Calculations on a H interstitial defect in C-type O3Y2 with HSE (remark: shallow levels aren't counted) yield a highest stable charge of 1 e and a lowest stable charge of -1 e.